DFT results

With PBEsol, we obtain for Zn3Zr (P6_3/mmc, no. 194) a density of states within about 0.2 eV of the Fermi energy of 0.397 states/eV per atom. Calculations on the (11-20) surface plane of PtLaSbO6 (P312, no. 149) (5.3 Å thick) with HSE06 yield a surface energy γ of 1.4 J/m². Calculations on Zn3Hg6TeS5Se3 (P1, no. 1) (middle impurity pair) with MACE-MPA-0 (machine-learned potential) yield an E(pair) − E(isolated defects) of -0.042 eV. With EV93, we obtain for a Zn atom occupying a Mg lattice site (Zn_Mg) (site 2 of 2) in beta-MoMgO4 (C2/m, no. 12) (1 out of 4) a lowest photon energy hν with α ≥ 10 μm⁻¹ of 4.033 eV, an optical reflectivity at a wavelength of 589 nm of 13.74 %, an optical constant n at 589 nm of 2.178, an extinction coefficient κ (λ = 589 nm) of 0.000, an optical constant n at 193 nm of 2.109 and an extinction coefficient κ (λ = 193 nm) of 0.814. Calculations on an O atom occupying a Se lattice site (O_Se) in stannite-type SnZnCu2Se4 (1 out of 16) with TM yield a calculated HOMO-LUMO energy gap ΔEHL of 0.000 eV. With B1WC, we obtain for FeRuAl6 (Pmn21) (remark: doubtful: it includes the strain energy of another functional's geometry) an alloy formation enthalpy from the P42/mnm parent compounds FeAl3 and RuAl3 of 4.728 meV per atom. With PET-OMAD-S (machine-learned potential), we obtain for a B atom occupying a Si lattice site (B_Si) (3-fold site) in GeSi2C3 (Cm, no. 8) (1 out of 12) a ΔE_sub of 0.6 eV. With r2SCAN, we obtain for a 2D form of TlLaI a valence band maximum below the vacuum level of 4.1 eV. Calculations on the (010) surface plane of Sn4Ru (Ccce, no. 68) (11.8 Å thick) with r2SCAN+rVV10 yield a density of states within about 0.2 eV of the Fermi energy of 0.669 states/eV per atom. Calculations on Al substituting for Zn in CaZn (R-3m) (1 in 14) with HSE06 yield a ΔE_sub of -0.1 eV. With vdW-DF-C09, we obtain for a (010)-oriented slab of AgRhSr4 (slab thickness of about 14 Å, indexed in the ordered cell, Sr atoms nearest the surface replaced with Ca) a density of states within about 0.2 eV of the Fermi energy of 0.603 states/eV per atom. Calculations on a neutral Ir-on-Zn antisite in SrIrZnO5 (C2/c) (32-atom cell, from the pure elements) with HSE06 (remark: doubtful: it includes the strain energy of another functional's geometry) yield a formation energy E_f of 2.9 eV. With v2-sregTM, we obtain for RhNiP (P31m) a density of states within about 0.4 eV of the Fermi energy of 0.465 states/eV per atom. Calculations on Li substituting for Pd in MnP-type PdSi (Pnma) (1 in 16) with PBEsol yield a ΔE_sub of 1.2 eV. With r2SCAN+D3(BJ)-ATM+SOC, we obtain for a P atom occupying a Se lattice site (P_Se) (5-fold site) in AgYSrSe3 (Cmcm, no. 63) (1 out of 18) (remark: doubtful: it includes the strain energy of another functional's geometry) a ΔE_sub of 2.6 eV. Calculations on MnGe2 (Fmmm) with PBEsol yield a magnetization M of 0.3 μ_B/atom.